{"formula": "Q³ α-cristobalite SiO2(101) surface (4.9 SiOH nm⁻²)", "case": "band of the bend of OH bonded to Si (mixed with the rock of CH3 bonded to N; the higher in wavenumber of 2 such; one mode per cell) at the reacting site after the step Hf-O-H* + SiH(NMe2)3 → Hf-O-SiH(NMe2)2* + HNMe2 (earlier: HfCl4 binds at O-H and loses Cl as HCl, then H2O replaces the grafted group's Cl with OH, releasing HCl (three times)), cell covering 1.6 square nanometres", "xc": "r2SCAN+rVV10", "remark": "not checked against measurements; the product may have lower forms", "infrared intensity (per cell, field normal to the surface) [km/mol]": 31}